Calculated properties

Crystal & Symmetry & Case & Functional & k at 589 nm & k at 193 nm \\
\hline
O & P4₂/mnm, No. 136 & at 2 GPa & sX-LDA & 0.000 & 0.000 \\